## tetragonal PdPt<sub>6</sub>Sc (#123)
r2SCAN results
reflectance (λ = 450 nm): 64 %
reflectance (λ = 550 nm): 63 %
reflectance (λ = 633 nm): 62 %
reflectance (λ = 650 nm): 63 %

## rhombohedral AsBi<sub>2</sub>S (#166)
r²SCAN+rVV10 results
reflectance (λ = 450 nm): 81 %
reflectance (λ = 550 nm): 80 %
reflectance (λ = 633 nm): 77 %
reflectance (λ = 650 nm): 76 %

## monoclinic Au<sub>2</sub>Ba<sub>2</sub>Pt (#12)
r2SCAN results
reflectance (λ = 450 nm): 38 %
reflectance (λ = 550 nm): 40 %
reflectance (λ = 633 nm): 40 %
reflectance (λ = 650 nm): 40 %

## rhombohedral In<sub>4</sub>IrRh<sub>2</sub> (#166)
r2SCAN results
reflectance (λ = 450 nm): 39 %
reflectance (λ = 550 nm): 53 %
reflectance (λ = 633 nm): 58 %
reflectance (λ = 650 nm): 57 %

## tetragonal CInLaY<sub>2</sub> (#123)
r2SCAN results
reflectance (λ = 450 nm): 52 %
reflectance (λ = 550 nm): 47 %
reflectance (λ = 633 nm): 48 %
reflectance (λ = 650 nm): 49 %

## hexagonal CY<sub>2</sub>Zn (#194)
r2SCAN results
reflectance (λ = 450 nm): 46 %
reflectance (λ = 550 nm): 48 %
reflectance (λ = 633 nm): 43 %
reflectance (λ = 650 nm): 44 %

## tetragonal Cu<sub>4</sub>LaY<sub>3</sub> (#123)
r2SCAN results
reflectance (λ = 450 nm): 34 %
reflectance (λ = 550 nm): 42 %
reflectance (λ = 633 nm): 47 %
reflectance (λ = 650 nm): 50 %

## trigonal Ag<sub>2</sub>Mg<sub>6</sub>Pt (#164)
r2SCAN results
reflectance (λ = 450 nm): 78 %
reflectance (λ = 550 nm): 80 %
reflectance (λ = 633 nm): 80 %
reflectance (λ = 650 nm): 79 %

## tetragonal GaLaNNi (#129)
r2SCAN results
reflectance (λ = 450 nm): 35 %
reflectance (λ = 550 nm): 33 %
reflectance (λ = 633 nm): 32 %
reflectance (λ = 650 nm): 32 %

## Y2Ir4ZnGe3 (P-4m2)
r2SCAN results
reflectance (λ = 450 nm): 50 %
reflectance (λ = 550 nm): 53 %
reflectance (λ = 633 nm): 52 %
reflectance (λ = 650 nm): 53 %

## ThCd2 (P6/mmm)
r2SCAN results
reflectance (λ = 450 nm): 63 %
reflectance (λ = 550 nm): 75 %
reflectance (λ = 633 nm): 70 %
reflectance (λ = 650 nm): 69 %

## orthorhombic Ag<sub>9</sub>Ba<sub>3</sub>Ga<sub>2</sub> (#71)
r2SCAN results
reflectance (λ = 450 nm): 64 %
reflectance (λ = 550 nm): 64 %
reflectance (λ = 633 nm): 66 %
reflectance (λ = 650 nm): 67 %

## orthorhombic ordered LaIn<sub>0.5</sub>Ga<sub>1.5</sub> (#69)
r2SCAN results
reflectance (λ = 450 nm): 48 %
reflectance (λ = 550 nm): 44 %
reflectance (λ = 633 nm): 44 %
reflectance (λ = 650 nm): 45 %

## trigonal HoLi<sub>3</sub>Sb<sub>2</sub> (#164)
r2SCAN results
reflectance (λ = 450 nm): 38 %
reflectance (λ = 550 nm): 42 %
reflectance (λ = 633 nm): 44 %
reflectance (λ = 650 nm): 45 %

## Zr6Ti12O (R-3m)
r2SCAN results
reflectance (λ = 450 nm): 57 %
reflectance (λ = 550 nm): 60 %
reflectance (λ = 633 nm): 61 %
reflectance (λ = 650 nm): 60 %

## orthorhombic SiTiW (#62)
r2SCAN results
reflectance (λ = 450 nm): 50 %
reflectance (λ = 550 nm): 55 %
reflectance (λ = 633 nm): 53 %
reflectance (λ = 650 nm): 53 %

## Ag2Au5Ga (Pbam)
r2SCAN results
reflectance (λ = 450 nm): 61 %
reflectance (λ = 550 nm): 74 %
reflectance (λ = 633 nm): 79 %
reflectance (λ = 650 nm): 80 %

## BaMgZn3 (P42/mmc)
r2SCAN results
reflectance (λ = 450 nm): 62 %
reflectance (λ = 550 nm): 62 %
reflectance (λ = 633 nm): 59 %
reflectance (λ = 650 nm): 59 %

## tetragonal Au<sub>4</sub>SnSr<sub>5</sub> (#123)
r2SCAN results
reflectance (λ = 450 nm): 24 %
reflectance (λ = 550 nm): 48 %
reflectance (λ = 633 nm): 62 %
reflectance (λ = 650 nm): 65 %

## orthorhombic Ag<sub>5</sub>Ba<sub>6</sub>Mg (#65)
r2SCAN results
reflectance (λ = 450 nm): 52 %
reflectance (λ = 550 nm): 36 %
reflectance (λ = 633 nm): 24 %
reflectance (λ = 650 nm): 24 %

## rhombohedral Ca<sub>3</sub>S<sub>8</sub>Sc<sub>3</sub>Zn (#166)
r2SCAN results
reflectance (λ = 450 nm): 22 %
reflectance (λ = 550 nm): 18 %
reflectance (λ = 633 nm): 16 %
reflectance (λ = 650 nm): 15 %

## orthorhombic Al<sub>5</sub>RhSc<sub>6</sub> (#65)
r2SCAN results
reflectance (λ = 450 nm): 51 %
reflectance (λ = 550 nm): 55 %
reflectance (λ = 633 nm): 57 %
reflectance (λ = 650 nm): 57 %

## tetragonal BMgNiRh<sub>2</sub> (#123)
r2SCAN results
reflectance (λ = 450 nm): 61 %
reflectance (λ = 550 nm): 59 %
reflectance (λ = 633 nm): 60 %
reflectance (λ = 650 nm): 60 %

## LaRhGa (Pnma)
r2SCAN results
reflectance (λ = 450 nm): 51 %
reflectance (λ = 550 nm): 54 %
reflectance (λ = 633 nm): 52 %
reflectance (λ = 650 nm): 51 %